Formula	Symmetry	Case	Functional	Result	observed
potarite (PdHg)	P4/mmm	-	DFT (LDA)	density of states within about 0.4 eV of the Fermi energy 0.306 states/eV per atom	-
manganese zinc telluride MnZnTe2	P-3m1	(10-10) surface, 7.1 Å film	DFT (LDA)	density of states within about 0.2 eV of the Fermi energy 0.499 states/eV per atom; electron spin polarization in an energy window around EF -13.61 %; highest spin moment of any atom 4.294 μB	-
aluminum antimonide AlSb	-	(110) surface, 13.1 Å film	DFT (PBE)	γ_surf 0.55 J/m²	-
corundum-type Ti2O3	-	(10-11) surface, 8.3 Å film	BLYP	WF 3.02 eV	Ti2O3 (R-3c): work function = 3.9 eV (single crystal, (10-12) face, UHV cleaved)